Q: What does r2SCAN ΔSCF on r2SCAN+rVV10 geometries give for an O atom (in C5H14NOSn; bonded to H and Sn, and to Zn of the surface; donating an H bond to O) of the adsorbed product of the step O-Sn(iPr)(NMe2)2* + H2O → O-Sn(iPr)(NMe2)(OH)* + HNMe2 (earlier: Sn(iPr)(NMe2)3 binds at O-H and loses NMe2 as HNMe2) on hydroxylated wurtzite ZnO(0001), with 5.6 bridging OH per nm² (coverage 0.92 per nm²) (remark: its lab check passed, but had no case like this; the slab has an unscreened polarization field; the product may have lower forms)?
A: The final-state (screening) part of the O 1s shift (relative to the substrate's own line) is 0.86 eV.

Q: What does PBEsol ΔSCF on HSE06 geometries give for an O atom (bonded to 4 Al at 1.84 to 2.20 Å; 4.3 Å from the defect's centre; 3.1 Å into the amorphous Al2O3 from the interface at the Si face (0001) of 4H-SiC) at an O vacancy (charge +2; 5.3 Å into the amorphous Al2O3 from the interface at the C face (000-1) of 4H-SiC) in a stack of heterostructure of Al2O3 on 4H-SiC with (0001) substrate orientation (remark: atoms' shifts narrowly missed their lab check; one small model of the interface; includes a wider rearrangement of the stack)?
A: The final-state (screening) part of the O 1s shift (relative to the mean line inside the amorphous Al2O3 without the defect) is -0.34 eV.